crystal & case & method & remark & impurity segregation energy from substitutional solution in bulk molybdenum, energetically most favourable site (negative if bound) [eV] \\
\hline
P at the Σ3 (110) twist grain boundary in bcc Mo & one solute atom per 0.84 nm² & RPBE & the same calculation in r2SCAN missed its lab check & -0.41 \\